DFT results

Be2PO2F5 (P1, triclinic) by GGA-PBE => ΔE_f -2.83 eV atom⁻¹
L10 NiZn (P4/mmm, tetragonal) by GGA-PBE => ΔE_f -0.25 eV atom⁻¹
HgAu2S2 (C2/c, monoclinic) by r2SCAN+rVV10 => ΔE_f -0.05 eV atom⁻¹
Li3MoBr6 (P31m, trigonal) by r2SCAN+D4 => ΔE_f -1.30 eV atom⁻¹
Pb2HgF6 (P2_1/c, monoclinic) by GGA-PBEsol => ΔE_f -2.03 eV atom⁻¹
Cr3Ir (P63/mmc), no spin by r²SCAN => ΔE_f 0.31 eV atom⁻¹
BaNi2CoO6 (P312, trigonal) by r²SCAN => ΔE_f -1.57 eV atom⁻¹
Sc2BrCl2 (C2/m, monoclinic) by r²SCAN => ΔE_f -1.86 eV atom⁻¹
K3MnCrO8 (R3m, rhombohedral) by r²SCAN => ΔE_f -1.88 eV atom⁻¹
PdPtBr4 (P42/m) by r2SCAN+rVV10 => ΔE_f -0.31 eV atom⁻¹
Sr2FeCrAsO3 (P4/nmm, tetragonal) by r²SCAN => ΔE_f -2.15 eV atom⁻¹
KIrGe4 (I4/mcm, tetragonal) by r²SCAN => ΔE_f -0.17 eV atom⁻¹
TlCrSe2 (P-3m1, trigonal) by r²SCAN => ΔE_f -0.72 eV atom⁻¹
NiPd3Zn (P4/nmm, tetragonal) by r²SCAN => ΔE_f -0.27 eV atom⁻¹
NaBe(CO3)(OH) (P2_1, monoclinic) by r2SCAN+rVV10 => ΔE_f -1.95 eV atom⁻¹
Fe2OCl4·4H2O (P-42m, tetragonal) by r2SCAN+rVV10 => ΔE_f -1.13 eV atom⁻¹
Ba2PdH4 (Pnma, orthorhombic) by r²SCAN => ΔE_f -0.63 eV atom⁻¹
MnNb2S4 (Cc, monoclinic) by r2SCAN+rVV10 => ΔE_f -1.31 eV atom⁻¹
BiSb3O4Br4 (Amm2, orthorhombic) by r2SCAN+D4 => ΔE_f -1.14 eV atom⁻¹
RuRh3ZnAl3 (R-3m, rhombohedral) by r²SCAN => ΔE_f -0.91 eV atom⁻¹
Er6Y2Se7 (Fm-3m, cubic) by r²SCAN => ΔE_f -1.81 eV atom⁻¹
Na2PtH6 (P-31m, trigonal) by r²SCAN => ΔE_f -0.26 eV atom⁻¹
CeMoSi (Pmmn, orthorhombic) by r²SCAN => ΔE_f -0.45 eV atom⁻¹
BaHfTe2Se (Pnma, orthorhombic) by r2SCAN+rVV10 => ΔE_f -1.60 eV atom⁻¹